| compound | symmetry | case | functional | remark | result | experimental value |
|---|---|---|---|---|---|---|
| ErS | F-43m | - | PBE | - | density of states within about 0.2 eV of the Fermi level 3.745 states/eV per atom; mean Fermi velocity 0.463 10⁵ m/s; spin polarisation near the Fermi level -83.23 %; largest spin moment on one atom 2.322 μB; energy relative to the rocksalt structure 365.2 meV/atom | - |
| MoP | P6_3/mmc | - | WC | - | density of states within about 0.2 eV of the Fermi level 0.430 states/eV per atom | - |
| delta′-NbN | P63/mmc | - | r2SCAN | - | density of states within about 0.2 eV of the Fermi level 0.174 states/eV per atom | - |
| Rh | Fm-3m | - | PBEsol | - | density of states within about 0.2 eV of the Fermi level 1.266 states/eV per atom; mean Fermi velocity 6.215 10⁵ m/s; shear modulus (Hill average) 174.9 GPa; Young's modulus (Hill average) 438.5 GPa; elastic constant C11 471.7 GPa; elastic constant C12 208.4 GPa | shear modulus 153 GPa, Young's modulus 378.93 GPa (polycrystal, 298 K), C11 413 GPa (fcc, 300 K), C12 194 GPa (single crystal) |
| CrReO6 | P4mm | - | LDA+U | - | density of states within about 0.2 eV of the Fermi level 0.295 states/eV per atom | - |
| Sr2HfRuO6 | I4/m | - | PBEsol | - | density of states within about 0.2 eV of the Fermi level 0.269 states/eV per atom; spin polarisation near the Fermi level -92.29 %; largest spin moment on one atom 1.381 μB | - |
| Ag2Cu3InSn2 | Pm | external pressure of 3 GPa | PBE+D3 | - | density of states within about 0.2 eV of the Fermi level 0.330 states/eV per atom | - |
| FePtPdNi | Pmmm | - | PW91 | - | density of states within about 0.2 eV of the Fermi level 0.796 states/eV per atom; mean Fermi velocity 3.364 10⁵ m/s; spin polarisation near the Fermi level -56.18 %; largest spin moment on one atom 3.219 μB | - |
| rock-salt HfC | - | (001) plane strained biaxially by -0.8% | LDA | - | density of states within about 0.2 eV of the Fermi level 0.147 states/eV per atom | - |
| Ag2I3 | R-3c | external pressure of 3 GPa | RPBE+D3 | - | density of states within about 0.2 eV of the Fermi level 0.966 states/eV per atom | - |
| WSiC2 | P63mc | - | r2SCAN | - | density of states within about 0.2 eV of the Fermi level 0.341 states/eV per atom | - |
| ScVSn2 | Pmn2_1 | treated as non-magnetic | PBEsol | - | density of states within about 0.2 eV of the Fermi level 0.970 states/eV per atom; energy relative to the ferromagnetic start 76.83 meV per V atom | - |
| PbSnPBi | R3m | at 4 GPa | r2SCAN+rVV10 | - | density of states within about 0.2 eV of the Fermi level 0.332 states/eV per atom | - |
| WMo | R-3m | external pressure of 9 GPa | LDA | doubtful: the k-mesh, or the interpolation on it, may be too coarse | density of states within about 0.2 eV of the Fermi level 0.777 states/eV per atom; mean Fermi velocity 6.922 10⁵ m/s | - |
| Au | Im-3m | - | WC | doubtful | density of states within about 0.2 eV of the Fermi level 0.286 states/eV per atom | - |
| Si5CGe4 | R3m | - | rVV10 | - | density of states within about 0.2 eV of the Fermi level 0.062 states/eV per atom | - |
| NbSSe | R3m | in the unit cell of ReSSe | PBE+D3(BJ) | - | density of states within about 0.2 eV of the Fermi level 1.046 states/eV per atom; mean Fermi velocity 1.962 10⁵ m/s | - |
| TaMo5 | Cmmm | - | LDA | doubtful: the average over energy may be far from the value at the Fermi level itself, and can even change the other way | density of states within about 0.2 eV of the Fermi level 0.539 states/eV per atom | - |
| TiTaCoAl3 | Amm2 | (010) plane strained biaxially by +1.5% | WC | - | density of states within about 0.2 eV of the Fermi level 0.471 states/eV per atom | - |
| Hf2NbO6 | P-3m1 | (0001) plane strained biaxially by -3% | r2SCAN | - | density of states within about 0.2 eV of the Fermi level 0.527 states/eV per atom; mean in-plane stress, positive in tension -10.50 GPa | - |
| ScNbS4 | P2/m | (100) plane strained biaxially by +2.25% | rev-vdW-DF2 | - | density of states within about 0.2 eV of the Fermi level 0.124 states/eV per atom; energy relative to the unstrained cell 9.395 meV/atom; mean in-plane stress, positive in tension 3.211 GPa | - |
| CSi3 | P3m1 | +1% [0001] uniaxial strain, lateral dimensions fixed | PBEsol | - | density of states within about 0.2 eV of the Fermi level 0.254 states/eV per atom; mean Fermi velocity 5.749 10⁵ m/s; energy relative to the unstrained cell 1.452 meV/atom; uniaxial stress, positive in tension 3.008 GPa | - |
| HfVPtTe6 | P3m1 | (0001) plane strained biaxially by +1.5% | PBE+D3(BJ) | - | density of states within about 0.2 eV of the Fermi level 0.519 states/eV per atom; spin polarisation near the Fermi level 52.67 %; largest spin moment on one atom 1.705 μB; energy relative to the unstrained cell 3.889 meV/atom; mean in-plane stress, positive in tension 1.557 GPa | - |
| HfCoNiSi2 | I-4m2 | +2.4% shear strain between [001] and [110] | PBEsol | - | density of states within about 0.2 eV of the Fermi level 0.696 states/eV per atom; spin polarisation near the Fermi level 5.02 %; largest spin moment on one atom 0.274 μB; energy relative to the unstrained cell 2.562 meV/atom; shear stress 2.607 GPa | - |